Computed values

Ca3(PO4)2 (R-3m) by evGW0 → computed VBM–CBM gap 9.31 eV